Q: What does PBEsol give for a large monolayer island on the (10-10) surface of Co in P63/mmc (unreconstructed, Wulff shape at 0 K from the step along [-12-10] and the step along [0001]) (remark: the same calculation in r2SCAN+rVV10 missed its lab check)?
A: The maximum-to-minimum width ratio of the island is 1.58, the total length of steps along [-12-10], normalized to the island perimeter is 55 % and the total length of steps along [0001], normalized to the island perimeter is 45 %.